Relaxed structures from a DFT study of a free-standing 0.63 nm thick (110) film of PtAl2 (Fm-3m); 3 atomic layers

They can include metastable forms, forms that only their symmetry keeps from distorting, and reference structures, such as a clean host or a free molecule. Many lattices were held, and may come from another functional.

A film (6 Al and 3 Pt atoms), relaxed in PBEsol:
9
Lattice="4.172 0 0 0 5.9 0 0 0 19.2" pbc="T T F"
Al 0 1.55 7.623
Pt 2.086 2.95 7.594
Al 0 4.35 7.623
Pt 0 0 9.6
Al 2.086 1.468 9.6
Al 2.086 4.432 9.6
Al 0 1.55 11.577
Pt 2.086 2.95 11.606
Al 0 4.35 11.577

A film (6 Al and 3 Pt atoms), relaxed in r2SCAN:
9
Lattice="4.172 0 0 0 5.9 0 0 0 19.2" pbc="T T F"
Al 0 1.55 7.622
Pt 2.086 2.95 7.595
Al 0 4.35 7.622
Pt 0 0 9.6
Al 2.086 1.472 9.6
Al 2.086 4.428 9.6
Al 0 1.55 11.578
Pt 2.086 2.95 11.605
Al 0 4.35 11.578
